Computed values

We ran HSE06 + spin-orbit coupling on conduction electrons in PdBaAs2 (Cmcm) and found that its Seebeck coefficient at 300 K (doping 1e+18 per cm³) is 0 μV/K, its Seebeck coefficient at 300 K (doping 1e+19 per cm³) is 0 μV/K, its Seebeck coefficient at 300 K (doping 1e+20 per cm³) is 1 μV/K and its Seebeck coefficient at 300 K (doping 1e+21 per cm³) is 2 μV/K.

When NaCl-type ytterbium monoselenide is calculated with r2SCAN+rVV10, the nearest neighbours (Yb–Se) is 2.89 Å.

When ZnHgTe2 (Pmn2_1) (evaluated at temperature T = 300 K) is calculated with r2SCAN+rVV10, the lattice thermal conductivity within one 100 nm grain (a) is 1.1 W/(m K), the lattice thermal conductivity within one 100 nm grain (b) is 0.62 W/(m K) and the lattice thermal conductivity within one 100 nm grain (c) is 0.79 W/(m K).

When hexagonal perovskite Ta4Ba5O15 is calculated with r2SCAN, the rms displacement along one axis at 0 K (Ba) is 0.036 Å, the rms displacement along one axis at 0 K (Ta) is 0.027 Å and the rms displacement along one axis at 0 K (O) is 0.058 Å.

When Ge(PO4)F (Pnma) (at 600 K) is calculated with r2SCAN, the median speed (heat carriers along the best direction) is 3.3 km/s and the median lifetime (heat carriers along the best direction) is 2.2 ps.

When electrons in SbPO4 (P21/m) is calculated with r2SCAN + spin-orbit coupling, the Seebeck coefficient at 600 K (doping 1e+18 per cm³) is -765 μV/K, the Seebeck coefficient at 600 K (doping 1e+19 per cm³) is -567 μV/K, the Seebeck coefficient at 600 K (doping 1e+20 per cm³) is -370 μV/K and the Seebeck coefficient at 600 K (doping 1e+21 per cm³) is -184 μV/K.

When Sn2CaSrO6 (Pmc2_1) is calculated with r2SCAN, the mean longitudinal polar phonon is 62 meV.

When CuYCaTe2S (Cmcm) is calculated with r2SCAN, the highest polar longitudinal frequency is 273 cm-1.

When NdNbO4 (C2/c) is calculated with r2SCAN, the rms displacement along one axis at 0 K (Nd) is 0.031 Å, the rms displacement along one axis at 0 K (Nb) is 0.034 Å and the rms displacement along one axis at 0 K (O) is 0.058 Å.

We ran HSE06 + spin-orbit coupling on wurtzite-stannite Cu2CdGeS4 (Pmn21) and found that its undoped Seebeck coefficient (900 K) is -658 μV/K.

We ran r2SCAN + spin-orbit coupling on conduction electrons in NbYCa2O6 (P2_1/c) and found that its Seebeck coefficient at 600 K (doping 1e+18 per cm³) is -712 μV/K, its Seebeck coefficient at 600 K (doping 1e+19 per cm³) is -515 μV/K, its Seebeck coefficient at 600 K (doping 1e+20 per cm³) is -326 μV/K and its Seebeck coefficient at 600 K (doping 1e+21 per cm³) is -164 μV/K.

We ran r2SCAN+rVV10 on Sn2TeSe3 (Pm) (at 300 K) and found that its median free path (heat carriers) is 27 nm, its median speed (heat carriers) is 2.1 km/s and its median lifetime (heat carriers) is 11 ps.

When NdTeF (P4/nmm) is calculated with r2SCAN, the isochoric specific heat at 298 K is 0.245 J/(g K).

When Al2BaGeS6 (P1) is calculated with r2SCAN (remark: signs depend on the cell's orientation), the Pockels coefficient (r41) is -0.75 pm/V, the Pockels coefficient (r31) is -0.59 pm/V, the Pockels coefficient (r52) is -0.55 pm/V, the Pockels coefficient (r53) is -0.54 pm/V, the Pockels coefficient (r63) is -0.53 pm/V and the Pockels coefficient (r13) is -0.53 pm/V.

When MoW3 (P2/m) is calculated with r2SCAN, the plasma energy is 7.6 eV, the root mean square Fermi speed is 0.92 ×10⁶ m/s, the coupling weighted logarithmic mean phonon energy is 20 meV, the coupling weighted root mean square phonon energy is 22 meV, the lambda times mean square phonon energy is 140 meV² and the phonon energy below which half of lambda lies is 20 meV.

We ran r2SCAN+rVV10 on In3AgSe5 (P1) and found that its computed band gap is 0.88 eV.

When conduction electrons in BiLu3O3 (C2/m) is calculated with r2SCAN + spin-orbit coupling (remark: The undoped crystal's own electrons and holes change the coefficient by 10 μV/K or more up to 10¹⁹ per cm³ at 300 K, up to 10²⁰ at 600 K and up to 10²¹ at 900 K, and the second set's often at heavier doping and lower temperature too. Those values, of which some even have their sign reversed, hang on the gap, and on giving electrons and holes the same relaxation time. r2SCAN usually makes a gap too narrow. HSE06 gives these bands a gap of 0.48 eV), the Seebeck coefficient at 300 K (doping 1e+18 per cm³) is 288 μV/K, the Seebeck coefficient at 300 K (doping 1e+19 per cm³) is -435 μV/K, the Seebeck coefficient at 300 K (doping 1e+20 per cm³) is -305 μV/K and the Seebeck coefficient at 300 K (doping 1e+21 per cm³) is -106 μV/K.

When zinc sulphide (P3m1) is calculated with r2SCAN, the powder d is 5.86 pm/V, the largest d with pump and harmonic polarised alike is 11.4 pm/V and the Miller ratio is 0.068 pm/V.

When UCuCsS3 (Cmcm) is calculated with r2SCAN+rVV10, the nearest neighbours (Cu–S) is 2.30 Å, the nearest neighbours (U–S) is 2.70 Å and the nearest neighbours (Cs–S) is 3.49 Å.

We ran r2SCAN+U on the Sr 3d5/2 core level of V3SrO7 (Pnma) and found that its binding energy from the valence band top is 133.11 eV.

We ran r2SCAN+rVV10 and r2SCAN on BiMgCa2Sb (Cmc2_1) (remark: signs depend on the cell's orientation) and found that its piezoelectric strain coefficient (d15) is -1.2 pC/N, its piezoelectric strain coefficient (d24) is -8.1 pC/N, its piezoelectric strain coefficient (d31) is 0.0 pC/N, its piezoelectric strain coefficient (d32) is -16.7 pC/N and its piezoelectric strain coefficient (d33) is 30.2 pC/N.

We ran r2SCAN + spin-orbit coupling on holes in delafossite CuRhO2 (R-3m) (remark: The undoped crystal's own electrons and holes change the coefficient by 10 μV/K or more up to 10¹⁹ per cm³ at 900 K, and the second set's often at heavier doping and lower temperature too. Those values, of which some even have their sign reversed, hang on the gap, and on giving electrons and holes the same relaxation time. r2SCAN usually makes a gap too narrow. HSE06 gives these bands a gap of 2.26 eV) and found that its Seebeck coefficient at 600 K (doping 1e+18 per cm³) is 795 μV/K, its Seebeck coefficient at 600 K (doping 1e+19 per cm³) is 606 μV/K, its Seebeck coefficient at 600 K (doping 1e+20 per cm³) is 408 μV/K and its Seebeck coefficient at 600 K (doping 1e+21 per cm³) is 212 μV/K.

When manganese metasilicate (Pbcn) is calculated with r2SCAN+U, the mean on site force constant (Mn) is 148 N/m, the mean on site force constant (Si) is 724 N/m and the mean on site force constant (O) is 315 N/m.

We ran r2SCAN on PdSbTe (P2_13) and found that its phonon-limited resistivity at 300 K is 29.0 μΩ cm.